Computed values

Within DFT (r2SCAN), ZrTi2N3 (Immm) is found to have a volume of 10 Å³/atom. MoZrTe<sub>8</sub> (#89) was studied in PET-OMat-S (machine-learned potential), where its volume equals 31 Å³/atom.